trigonal Mn6SSe4Te in P3m1, trigonal, using the Zn6SSe4Te cell parameters | DFT (PBEsol) | density of states within about 0.4 eV of the Fermi level: 0.761 states/eV per atom | spin polarisation near the Fermi level: -48.27 % | largest spin moment on one atom: 4.189 μB